Simulation summary

Ca₂PtIrO₆ (space group C2/m)
functional: r2SCAN meta-GGA
remark: the crystal is unstable
energy to give off O2: 2.10 eV per molecule

monteponite (CdO)
functional: r2SCAN meta-GGA
energy to give off O2: 5.03 eV per molecule
mass that the first step gives off as O2: 12.5 %

Ba3NiIr2O9 (space group P63/mmc)
functional: r2SCAN meta-GGA
remark: the crystal is unstable
energy to give off O2: 1.55 eV per molecule

Sr₄Ir₆O₁₉ (space group I23)
functional: r2SCAN meta-GGA
energy to give off O2: 0.99 eV per molecule
mass that the first step gives off as O2: 0.9 %